DFT results

crystal	symmetry	case	experiment	method	remark	result
AuGaSTe	R3m, #160	constrained to the AuInSTe lattice	-	DFT-PBE	doubtful	first-shell ⟨d⟩ at the Ga site 2.300 Å
Bi2TiFeO6	Amm2, #38	-	-	DFT-HSE06	-	largest atomic spin magnetic moment 3.630 μB
LaLi2Al3	P6/mmm, #191	-	-	MACE-MPA-0 (machine-learned potential)	-	lowest optical-branch frequency at the BZ center (negative for an imaginary mode) 92.03 cm⁻¹
KLaAl2As2	Pm	-	-	DFT-PBE	-	calculated Eg (direct) 0.247 eV
ZrSe3	-	ultrathin sheet, biaxially strained in plane by +1.6%	-	DFT-PBEsol	-	electron affinity 4.91 eV
Na2YAuCl6	Fm-3m, #225	-	-	GW (G0W0@PBEsol)	-	calculated Eg (direct) 4.064 eV
Mn4AuZn3	P4/mmm	-0.5% uniaxial strain along [100]	-	MACE-MPA-0 (machine-learned potential)	-	cell volume per atom 14.6 Å³ per atom
SnHgSeTe	Pm	-	-	DFT (LDA)	-	electronic density of states near the Fermi level (within about 0.2 eV) 0.441 states/eV per atom
half-Heusler ScAuSn	F-43m	-	a = 6.422 Å (MgAgAs type, X-ray powder diffraction)	DFT-PBE	-	density 8.671 g/cm3; nearest-neighbor distance averaged over all atoms 2.820 Å; lattice parameter a 6.513 Å; average distance from the Sc site to its 4 nearest neighbors 2.820 Å
ordered In0.5Al0.5P0.5As0.5	P3m1, #156	-	-	DFT-PBEsol	-	E_f -0.31 eV per atom
alpha-NaS	P-62m, #189	(0001)-plane biaxial strain: -2%	-	GLLB-SC	-	me* 0.43 m_e
SrLaFeTiO6	F-43m, #216	-	-	LAK	-	net magnetization 0.23 μB per atom